crystal	space group	functional	net spin moment [Bohr magnetons per atom]
CuNiCr2O8	C2/m	r2SCAN+U	0.00